Calculated properties

| formula | space group | system | theory | result |
|---|---|---|---|---|
| RhNi3NaCs2Te6 | R-3m, No. 166 | temperature: 300, bands: hse06, carriers: holes, doping: 19 | AMSET without the carriers' screening of phonons (r2SCAN's bands fitted to HSE06's, with spin-orbit coupling) | hole mobility at room temperature (AMSET) 22 cm2/V·s; μh (AMSET, 300 K, second-best axis) 31 cm2/V·s; polar optical phonon (POP) fraction of intrinsic hole scattering at room temperature 79 %; hole POP scattering rate at room temperature (undoped crystal) 63.4 per ps; hole mobility at p = 10¹⁹ cm⁻³ and 300 K (AMSET) 17 cm2/V·s; AMSET electrical conductivity at room temperature for a hole concentration of 10¹⁹ cm⁻³ 27 S/cm |
| AlIrOsSi3 | Aea2, No. 41 | temperature: 300, carriers: holes, doping: 19 | AMSET in r2SCAN with spin-orbit coupling | hole mobility at room temperature (AMSET) 454 cm2/V·s; Seebeck coefficient calculated with AMSET at room temperature and a hole concentration of 10¹⁹ cm⁻³ 185 μV/K; maximum p-type power factor at room temperature from AMSET 62.2 μW/(cm K²) |